Simulation summary

With HSE06, we obtain for CsRbLa2O4 (P-6m2, no. 187) (uniaxial strain ε = -1% along [1-100]) an energy at which optical absorption first reaches 10 per micrometre of 5.551 eV, a R(589 nm) of 9.397 %, a refractive index at 589 nm of 1.884, an extinction coefficient k at 589 nm of 0.000, a refractive index at 193 nm of 2.277 and an extinction coefficient k at 193 nm of 0.330.
Calculations on LuAlTa2O8 (P2, no. 3) with PBE0 yield an energy at which optical absorption first reaches 10 per micrometre of 6.631 eV, a R(589 nm) of 12.25 %, a refractive index at 589 nm of 2.077, an extinction coefficient k at 589 nm of 0.000, a refractive index at 193 nm of 2.787 and an extinction coefficient k at 193 nm of 0.033.
With r2SCAN, we obtain for SrCa4MgS6 (C2/m, no. 12) an energy at which optical absorption first reaches 10 per micrometre of 3.880 eV, a R(589 nm) of 15.75 %, a refractive index at 589 nm of 2.316, an extinction coefficient k at 589 nm of 0.000, a refractive index at 193 nm of 2.624 and an extinction coefficient k at 193 nm of 1.396.
Calculations on CaBiSe2F (P4/nmm) with SCAN+rVV10 yield an energy at which optical absorption first reaches 10 per micrometre of 0.954 eV, a R(589 nm) of 50.48 %, a refractive index at 589 nm of 2.412, an extinction coefficient k at 589 nm of 2.800, a refractive index at 193 nm of 1.527 and an extinction coefficient k at 193 nm of 1.749.
With PBEsol, we obtain for Ca2AuO2I (R-3m) an energy at which optical absorption first reaches 10 per micrometre of 3.113 eV, a R(589 nm) of 18.04 %, a refractive index at 589 nm of 2.476, an extinction coefficient k at 589 nm of 0.000, a refractive index at 193 nm of 2.315 and an extinction coefficient k at 193 nm of 1.431.
With r2SCAN, we obtain for KNiO6I (P312, no. 149) (+2.4% strain along the [0001] axis, no transverse cell relaxation) an energy at which optical absorption first reaches 10 per micrometre of 1.927 eV, a R(589 nm) of 30.48 %, a refractive index at 589 nm of 3.083, an extinction coefficient k at 589 nm of 1.033, a refractive index at 193 nm of 1.226 and an extinction coefficient k at 193 nm of 0.617.
With HSE06, we obtain for AuRhO2 (R-3m, no. 166) (shear strain of +5.4% between the [1-100] and [0001] directions) an energy at which optical absorption first reaches 10 per micrometre of 2.607 eV, a R(589 nm) of 26.86 %, a refractive index at 589 nm of 3.152, an extinction coefficient k at 589 nm of 0.000 and a refractive index at 193 nm of 1.777.
Calculations on Fr4AuBr3 (Cmmm, no. 65) with HSE06 yield an energy at which optical absorption first reaches 10 per micrometre of 3.930 eV, a R(589 nm) of 7.431 %, a refractive index at 589 nm of 1.750, an extinction coefficient k at 589 nm of 0.000, a refractive index at 193 nm of 1.579 and an extinction coefficient k at 193 nm of 0.429.